B4IrSc [Pbam] by r²SCAN → L* value 70, a* (CIELAB colour) 2, b* (CIELAB color) -3, C* (CIELAB color) 3
AgBa3Ga4 [Pmmn] by r²SCAN → L* value 77, a* (CIELAB colour) 0.00, b* (CIELAB color) 2, C* (CIELAB color) 2
Cu3Al [Pnma] by r²SCAN → L* value 87, a* (CIELAB colour) 3, b* (CIELAB color) 27, C* (CIELAB color) 27
As3SSc6Se2 [C2/m] by r²SCAN → L* value 60, a* (CIELAB colour) -1, b* (CIELAB color) -6, C* (CIELAB color) 6
Ba3Ga4Mg4 [Immm] by r²SCAN → L* value 80, a* (CIELAB colour) 1, b* (CIELAB color) -5, C* (CIELAB color) 5
AuMg2Y [Cmcm] by r²SCAN → L* value 86, a* (CIELAB colour) 1, b* (CIELAB color) 0.00, C* (CIELAB color) 1
CaPd2Zn2 [I4/mmm] by r²SCAN → L* value 85, a* (CIELAB colour) 3, b* (CIELAB color) 12, C* (CIELAB color) 12
Au5Cu5Zn2 [C2/m] by r²SCAN → L* value 87, a* (CIELAB colour) 3, b* (CIELAB color) 17, C* (CIELAB color) 17